| Crystal | Symmetry | Functional | Result |
|---|---|---|---|
| Fe5Al8 | I-43m | r2SCAN | average volume of iron atoms by Bader partitioning 17.8 Å³; average volume of aluminum atoms by Bader partitioning 10.3 Å³ |
| Cs3BiSb2O6 | P-3m1 | r2SCAN | average volume of cesium atoms by Bader partitioning 34.4 Å³; average volume of bismuth atoms by Bader partitioning 17.6 Å³; average volume of antimony atoms by Bader partitioning 28.4 Å³; average volume of oxygen atoms by Bader partitioning 16.4 Å³ |
| SrAu2Sn2 | P21/m | r2SCAN | average volume of strontium atoms by Bader partitioning 20.4 Å³; average volume of gold atoms by Bader partitioning 28.2 Å³; average volume of tin atoms by Bader partitioning 24.6 Å³ |
| C12H8O2S | P21 | r²SCAN+rVV10 | average volume of carbon atoms by Bader partitioning 10.5 Å³; average volume of hydrogen atoms by Bader partitioning 6.2 Å³; average volume of oxygen atoms by Bader partitioning 16.9 Å³; average volume of sulfur atoms by Bader partitioning 26.2 Å³ |